Simulation summary

HSE06 run on La8As3PSe4 (C2) (remark: doubtful: it includes the strain energy of another functional's geometry) finished: ΔH_f = -2.07 eV atom⁻¹